{"compound": "amorphous SiO2 with a surface OH density of 4.1 nm⁻²", "system": "band of the antisymmetric C-H stretch of CH3 bonded to N (the lower in wavenumber of 2 such; 2 modes per cell) at the reacting site before the step O-H* + (O)2Hf(C5H5)(NMe2)* → (O)3Hf(C5H5)* + HNMe2 (earlier: HfCp(NMe2)3 binds at O-H and loses NMe2 as HNMe2, then the grafted group loses NMe2 as HNMe2 to another O-H), 1.5 nm² cell", "method": "rev-vdW-DF2", "remark": "such values missed their lab check in r2SCAN+rVV10; one small patch, and a learned potential made the glass", "intensity-weighted mean harmonic frequency [cm⁻¹]": 2922}